Computed values

Formula	Space group	System	Method	Result
alpha-Al2O3	R-3c	vacancy of Al, charge -2, spin 1/2, about C1 symmetry, nucleus: Al with 6 O at 1.83 to 1.95 Å, 1.87 Å from the atom with the most spin	DD-PBE0 on HSE06 geometries	e²qQ/h of ²⁷Al -1.74 MHz; site spin magnetisation (Voronoi-cell integration) -0.007 electrons
wurtzite AlN	#186	point defect As_N, charge +1, spin 1/2, about C3v symmetry, nucleus: Al with 4 N at 1.88 to 1.90 Å, 3.61 Å from the atom with the most spin, mean of 6 alike	HSE06	e²qQ/h of ²⁷Al -1.96 MHz; electric field gradient asymmetry parameter 0.66; site spin magnetisation (Voronoi-cell integration) -0.001 electrons